According to r2SCAN, with faces that a learned potential relaxed and DFT didn't, hexagonal CsNa2SrPd6B2 in P6/mmm (face: (0 0 1)) has a formation energy of a 5 nm nanoparticle from MLIP-relaxed slabs (no DFT relaxation) of -0.227 eV per atom.

At the r2SCAN level, PbSn3O8 in Immm shows an average volume per atom of 12.6 A^3/atom.